We ran DFT (r2SCAN) on θ-dinickel silicide and found that its smallest zone-centre mode Grüneisen parameter γ$_{i}$ (ω > 50 cm⁻¹) is -0.73, its Gruneisen parameter of the highest-frequency Gamma-point phonon is 1.62, its pressure coefficient of the highest zone-center phonon frequency is 2.95 cm⁻¹ per GPa, its highest Γ-point phonon frequency without LO–TO splitting is 409 cm^-1, its pressure coefficient of the highest-frequency Raman mode is 2.95 cm⁻¹ per GPa and its bulk modulus K under hydrostatic loading is 225 GPa. When Ga$_{2}$BeGeN$_{4}$ (I$\bar{4}$2m) is calculated with DFT (r2SCAN), the smallest zone-centre mode Grüneisen parameter γ$_{i}$ (ω > 50 cm⁻¹) is 0.23, the Gruneisen parameter of the highest-frequency Gamma-point phonon is 1.15, the pressure coefficient of the highest zone-center phonon frequency is 4.25 cm⁻¹ per GPa, the highest Γ-point phonon frequency without LO–TO splitting is 738 cm^-1, the pressure coefficient of the highest-frequency Raman mode is 4.25 cm⁻¹ per GPa and the bulk modulus K under hydrostatic loading is 200 GPa. We ran DFT (r2SCAN) on Co2AlGe2 (P-3m1) and found that its smallest zone-centre mode Grüneisen parameter γ$_{i}$ (ω > 50 cm⁻¹) is 1.22, its Gruneisen parameter of the highest-frequency Gamma-point phonon is 1.92, its pressure coefficient of the highest zone-center phonon frequency is 4.59 cm⁻¹ per GPa, its highest Γ-point phonon frequency without LO–TO splitting is 360 cm^-1, its pressure coefficient of the highest-frequency Raman mode is 2.77 cm⁻¹ per GPa and its bulk modulus K under hydrostatic loading is 151 GPa.